HSE06-D3//r2SCAN+rVV10 gives atomic N adsorbed on 4H-SiC(0001), with one H on each top Si atom (coverage of 1.02 nm⁻²) (remark: not checked against measurements; at best metastable, as a reacted form is lower in r2SCAN+rVV10; a bond of the surface opens) an adsorption energy, negative when adsorption is favourable of -1.83 eV and an E(adsorbate/surface) − E(surface) − ½E(N₂) of 3.07 eV.

r2SCAN on HSE06 geometries predicts that Si on Hf's site in HfZrO4 in Pc (polar orthorhombic phase, Hf and Zr in alternate (001) planes, charge +1, spin 1/2, about C1 symmetry, nucleus: Hf with 7 O at 2.08 to 2.22 Å, 3.49 Å from the atom with the most spin) (remark: the isotropic part lacks core polarization) has an isotropic component of the ¹⁷⁷Hf hyperfine tensor of -9.97 MHz and a dipolar ¹⁷⁷Hf hyperfine coupling constant T (A∥ = a_iso + 2T) of 0.22 MHz.

ωB97M-V//ωB97X-D3(BJ) predicts that the gas-phase dissociative electron attachment e⁻ + TeH(SMe) → TeH + SMe⁻ (remark: not checked against measurements) has a thermodynamic threshold energy at 0 K of 0.21 eV.

r2SCAN+rVV10 predicts that the etch step (*O)3SiF + HF(g) + H2O(g) → (*O)2SiF2 + *OH + H2O(g) (HF breaking the Si-O back bond, with H2O as the proton's relay) on α-quartz SiO2(10-10) with 7.6 vicinal silanols per nm² (periodic surface cell, 1.31 nm² in area) (remark: the reference surface relaxed to a lower form) has a zero-point correction to the activation barrier from the adsorbed state of -0.04 eV, a ΔZPE of the transition state relative to the separated reactants of 0.16 eV, a ΔZPE for co-adsorbing both reactant molecules prior to reaction of 0.20 eV and a ZPE correction to the reaction energy (separated reactants → separated products) of 0.10 eV.

rev-vdW-DF2 predicts that OH adsorbed on bare θ-TaN(0001), ending in Ta (coverage 1.12 per nm², intact) (remark: the same calculation in r2SCAN+rVV10 missed its lab check; the surface is metastable, as it has a lower form; at best metastable, as a reacted form is lower in r2SCAN+rVV10) has an adsorption energy, negative when adsorption is favourable of -5.57 eV.

harmonic transition-state theory on rev-vdW-DF2 predicts that the bond scission of adsorbed CH₃CH that gives CH₂CH* and H* on platinum (111) (remark: this method missed its lab check on barriers) has a 200 °C forward rate constant, log10(k/s⁻¹) of 7.9, a 300 °C forward rate constant, log10(k/s⁻¹) of 8.7, a 400 °C forward rate constant, log10(k/s⁻¹) of 9.4 and a log10(k_rev/s⁻¹) at 300 °C, per site at unit coverages of 6.0.

DFT-r2SCAN predicts that Be-substituted ZnO in the zinc blende structure, with a Be cation site fraction of 25% (stress-free, Zn₃₆Be₁₂O₄₈ SQS supercell, one configuration) (remark: not checked against measurements) has a total energy relative to the wurtzite structure of 13.3 meV per formula unit.

r2SCAN ΔSCF gives the oxygen–silicon complex (Oᵢ–Si(Zr)) in monoclinic ZrO₂ (charge 0, atom: Zr with 8 O at 2.07 to 2.44 Å, 2.4 Å from the defect) (remark: such values missed their lab check, which had only other elements) a Zr 3d core-level shift (CLS) referenced to the ideal bulk crystal of -0.02 eV, an initial-state contribution to the Zr 3d core-level shift relative to the perfect crystal of 0.04 eV and a screening contribution to the Zr 3d binding-energy shift with respect to the pristine crystal of -0.06 eV.

RPBE gives half-Heusler NiZnSb (remark: not checked against measurements) a Fermi surface area (both spin channels included) of 29.3 Å⁻², an average carrier speed at the Fermi level of 8.32 ×10⁵ m/s and a Fermi-level DOS per atom of 0.422 states/(eV atom).

rev-vdW-DF2 gives an adlayer of CN on Co/Si-terminated CoSi(100) (1.17 nm² cell) (remark: at best metastable in rev-vdW-DF2; a forced packing, past saturation) a Φ(θ = 13.7 nm⁻²) of 9.08 eV and a Bader net charge per adsorbed species (mean) at 13.7/nm² of -0.62 e.

DFT-HSE06 gives an O vacancy with added 2 H near the interface of amorphous Al2O3 on bixbyite In2O3(001) (0.0 Å into the bixbyite In2O3 from interface 1) (remark: one site in one model; one charge is only metastable; this method missed its lab check) an ε(+2/0) relative to the valence band maximum of bixbyite In₂O₃ of 3.09 eV.

r2SCAN+rVV10 gives a free-standing (110) film of 8 cation layers cut from cubic (Fm-3m) HfO2 (bare) (remark: not checked against measurements) an E(parent bulk) − E(monoclinic P21/c bulk) of 203.1 meV per cation.

PBE0-D3(BJ)//ωB97X-D3(BJ) gives the gas-phase dissociative ionization e⁻ + TiCl2(NMe2)2 → TiCl(NMe2)2⁺ + Cl + 2 e⁻ (remark: not checked against measurements) a thermodynamic threshold energy at 0 K of 10.98 eV.

RPBE on rescaled r2SCAN geometries gives VSi₂ in No. 180 (remark: not checked against measurements) an area-normalised bulk conductance in the ballistic limit ([0001] direction, 300 K) of 0.414 ×10¹⁵ S/m².

transition-state theory on optB88-vdW//r2SCAN+rVV10 predicts that HfCl4 adsorbed on a full inhibitor layer of bis(dimethylamino)dimethylsilane (bound by SiMe2(NMe2)2 → SiC4H12N* + C2H6N*; 1.3 per nm²) on bare TiSi₂(001) in the C54 phase (surface cell area 1.57 nm², p = 10 Pa) (remark: not checked against measurements; it binds more strongly between the inhibitors; the slab has a lower form; with estimated vibrations) has a base-10 logarithm of the equilibrium fractional coverage of the intact adsorbate at 250 °C, without reactions of -9.9.

rev-vdW-DF2 on r2SCAN+rVV10 geometries gives the reaction Al-O + H2O → Al-OH + H-O of one molecule with one Al-O bond in Al₂O₃ (amorphous) (for one 1.72 Å Al–O bond chosen for its low-energy transition state, attacked Al coordinated by 4 O, leaving O by 3 Al, Al–O–Al angles 127° and 148° to that bond) (remark: not checked against measurements; a learned potential made the glass; other bonds change too; the search is unsure in glasses with a metal; includes a lasting rearrangement of the glass) a ΔE(free molecule + empty glass → pre-reaction complex) of -0.72 eV.

binary-encounter-Bethe (BEB) theory on Hartree-Fock orbitals with an ωB97M-V threshold predicts that gaseous ScCl3(C2H4) (name: trichloro(ethylene)scandium) (remark: not checked against measurements; Hartree-Fock's electronic state may differ from DFT's) has a peak value of the total electron ionisation cross-section Q_ion of 16.9 Å² and an electron energy E_max at peak ionization cross section of 72 eV.

RPBE//rev-vdW-DF2 predicts that Rh(EtCp)(CO)2 adsorbed on Rh(111) (remark: the same calculation in rev-vdW-DF2 missed its lab check) has a surface binding energy of the adsorbate, Eb (negative if bound) of -1.35 eV and a ΔE_form (ref. Rh(s), CH₄(g), H₂O(g), H₂(g)) of 10.72 eV.

ωB97M-V//ωB97X-D3(BJ) predicts that the gas-phase bond fission of ZrOI yielding ZrI + O (remark: not checked against measurements; a ground state's spin is unsure) has a dissociation energy at 0 K of 7.79 eV.

r2SCAN ΔSCF on r2SCAN+rVV10 geometries predicts that a Hf atom (bonded to 4 Cl, and to 2 Si of the surface) of intact adsorbed HfCl4 on bare Si(100) p(2×2) surface with tilted dimers (surface coverage 0.85 nm⁻²) (remark: its lab check passed, but had no case like this; its calibration, in a metal, may not carry over; at best metastable, as a reacted form is lower; less sure, as electrons probably drifted into a level that the hole pulls down; less sure for a transition metal in a compound) has a Hf 4f7/2 core-level binding energy (CLBE, from the surface's pre-adsorption vacuum level, aligned to one measured peak) of 22.21 eV.

r2SCAN-D4//ωB97X-D3(BJ) predicts that gaseous MoCl(CO)5 (name: pentacarbonylchloromolybdenum) (remark: not checked against measurements) has a vertical ionization energy of 8.28 eV, an adiabatic IP of 8.09 eV, a VEA of 3.22 eV, an adiabatic electron affinity EA_ad of 3.59 eV and an anion vertical detachment energy of 3.78 eV.

transition-state theory on rev-vdW-DF2//r2SCAN+rVV10 gives the reaction HfCl4 → HfCl3* + Cl* at a full inhibitor layer of trichloro(propyl)silane (bound by Si(nPr)Cl3 → SiC3H7* + 3 Cl*; 1.3 per nm²), less one molecule per cell, on clean W(110) (surface cell area 1.48 nm², p = 10 Pa) (remark: not checked against measurements; the product can fall back, so it assumes a further step that takes 1 s; with estimated vibrations) a log10 of the net rate per site in s⁻¹ at 150 °C, for this reaction in the absence of competing ones of 0.4, a log10 of the net rate per site in s⁻¹ at 250 °C, for this reaction in the absence of competing ones of 0.4 and a log10 of the net rate per site in s⁻¹ at 350 °C, for this reaction in the absence of competing ones of 0.5.

RPBE//rev-vdW-DF2 predicts that the reaction Zr(N(CH3)2)* → Zr* + N(CH3)2* on Si-terminated ZrSi2(021) (axes c < a < b) (remark: the barrier may be too low, as DFT didn't follow the whole path) has an activation energy from the adsorbed reactant of 1.73 eV.

r2SCAN+SOC + Boltzmann transport with a constant relaxation time predicts that CuAu-type NbIr (at the r2SCAN equilibrium geometry) (remark: the same calculation in r2SCAN missed its lab check on Hall coefficients for a constant mean free path; the lattice has imaginary phonons at 295 K in one or more functionals) has a low-field Hall coefficient R0 for H ∥ a at T = 295 K of 1.52 ×10⁻¹⁰ m³/C, a low-field ordinary Hall coefficient RH at 295 K for B ∥ c of 1.06 ×10⁻¹⁰ m³/C and a directional mean of the ordinary Hall coefficient for ωcτ ≪ 1 at 295 K (RH < 0 for electrons) of 1.37 ×10⁻¹⁰ m³/C.